Task: estimate the transition-state theory on HSE06-D3(BJ)//r²SCAN+rVV10 result for the reaction O-H* + MoOF4 → O-MoOF3* + HF at a full inhibitor layer of acetic acid (bound by AcOH + OH* → C2H3O2* + H2O; 3.4 per nm²) on amorphous SiO2 with 4.1 OH per nm² (1.45 nm² cell, gas at 10 Pa) (remark: not checked against measurements; one patch of a glass that a learned potential made; the slab has a lower form; with estimated vibrations).
Answer: log10 of the net rate per site in s⁻¹, ignoring competing reactions (250 °C) -9.8, log10 of the net rate per site in s⁻¹, ignoring competing reactions (400 °C) -7.8 and log10 of the net rate per site in s⁻¹, ignoring competing reactions (550 °C) -6.5

Task: estimate the transition-state theory on r²SCAN+rVV10 result for the reaction N-H* + HfCp(OMe)3 → N-Hf(C5H5)(OMe)2* + MeOH (HfCp(OMe)3 = (cyclopentadienyl)trimethoxohafnium) at a full inhibitor layer of acetic acid (bound by AcOH + NH2* → C2H3O2* + NH3; 4.3 per nm²), less one molecule per cell, on a-Si3N4 with an areal density of 4.3 per nm² for NH2 and 4.3 per nm² for NH (10 Pa gas pressure, 1.16 nm² cell) (remark: not checked against measurements; its edge-sharing tetrahedra may be unusually reactive; one patch of a glass that a learned potential made; the slab has a lower form; with estimated vibrations).
Answer: log10 of the net rate per site in s⁻¹, ignoring competing reactions (150 °C) -4.8, log10 of the net rate per site in s⁻¹, ignoring competing reactions (250 °C) -5.2 and log10 of the net rate per site in s⁻¹, ignoring competing reactions (350 °C) -5.4

Q: What does transition-state theory on r²SCAN+rVV10 give for the reaction Mo(cht)(CO)2* + H2 → Mo(cht)(CO)2(H2) (which leaves the surface) on amorphous Al2O3 with 7.2 OH per nm², carrying the product of Mo(cht)(CO)3 → Mo(cht)(CO)2* + CO (1.11 nm² cell, gas at 10 Pa) (remark: not checked against measurements; one patch of a glass that a learned potential made; the slab has a lower form)?
A: The log10 of the net rate per site in s⁻¹, ignoring competing reactions (150 °C) is -8.0, the log10 of the net rate per site in s⁻¹, ignoring competing reactions (250 °C) is -4.8, the log10 of the net rate per site in s⁻¹, ignoring competing reactions (350 °C) is -2.9 and the log10 of the net rate per site in s⁻¹, ignoring competing reactions (450 °C) is -1.8.

Q: What does transition-state theory on rev-vdW-DF2//r²SCAN+rVV10 give for the reaction O-H* + Hf(MeCp)2Me(OMe) → O-Hf(MeCp)2Me* + MeOH (Hf(MeCp)2Me(OMe) = methoxo(methyl)bis(methylcyclopentadienyl)hafnium) at a full inhibitor layer of butylphosphonic acid (bound by BuPO3H2 + OH* → PC4H10O3* + H2O; 3.3 per nm²), less one molecule per cell, on amorphous HfO2 with 6.7×10¹⁴ OH/cm² (10 Pa gas pressure, 1.19 nm² cell) (remark: not checked against measurements; a product has no bond to the surface, and might desorb; from a constrained structure, not a true saddle; one patch of a glass that a learned potential made; with estimated vibrations)?
A: The log10 of the net rate per site in s⁻¹, ignoring competing reactions (150 °C) is -4.2, the log10 of the net rate per site in s⁻¹, ignoring competing reactions (250 °C) is -4.1 and the log10 of the net rate per site in s⁻¹, ignoring competing reactions (350 °C) is -4.1.

Task: estimate the transition-state theory on optB88-vdW//r²SCAN+rVV10 result for the reaction HfCl4 → HfCl3* + Cl* at a full inhibitor layer of butanethiol (bound by BuSH → C4H9S* + ½ H2; 5.7 per nm²), less one molecule per cell, on bare Ru(0001) (1.57 nm² cell, gas at 10 Pa) (remark: not checked against measurements; from a constrained structure, not a true saddle; the product can fall back, so it assumes a further step that takes 1 s; the top may be a constrained point on the way into the layer; with estimated vibrations).
Answer: log10 of the net rate per site in s⁻¹, ignoring competing reactions (150 °C) -4.3, log10 of the net rate per site in s⁻¹, ignoring competing reactions (250 °C) -6.0 and log10 of the net rate per site in s⁻¹, ignoring competing reactions (350 °C) -7.1

Q: What does transition-state theory on optB88-vdW//r²SCAN+rVV10 give for the reaction AlMe3 → AlMe2* + Me* (AlMe3 = trimethylaluminium) at a full inhibitor layer of acetic acid (bound by AcOH → C2H3O2* + ½ H2; 7.4 per nm²) on clean tungsten (110) surface (10 Pa gas pressure, 1.48 nm² cell) (remark: not checked against measurements; from a constrained structure, not a true saddle; the final products' energy is unknown; with estimated vibrations)?
A: The log10 of the net rate per site in s⁻¹, ignoring competing reactions (150 °C) is -60.0, the log10 of the net rate per site in s⁻¹, ignoring competing reactions (250 °C) is -48.7 and the log10 of the net rate per site in s⁻¹, ignoring competing reactions (350 °C) is -41.2.

Task: estimate the transition-state theory on r²SCAN+rVV10 result for the reaction Hf(NMe2)4 → C8H23HfN4* + H* (by C-H scission, on the surface's metal atoms; Hf(NMe2)4 = tetrakis(dimethylamido)hafnium) at a full inhibitor layer of bis(dimethylamino)dimethylsilane (bound by SiMe2(NMe2)2 → SiC4H12N* + C2H6N*; 1.1 per nm²), less one molecule per cell, on clean TiN(100) (10 Pa gas pressure, 1.78 nm² cell) (remark: not checked against measurements; no path to this product was searched; with estimated vibrations).
Answer: log10 of the net rate per site in s⁻¹, ignoring competing reactions (150 °C) -15.8, log10 of the net rate per site in s⁻¹, ignoring competing reactions (250 °C) -10.3 and log10 of the net rate per site in s⁻¹, ignoring competing reactions (350 °C) -6.5